DFT (PBEsol) predicts that AlBa₅Ga₅ [P-6m2, #187] has a volume of 30.1 Å³ per atom.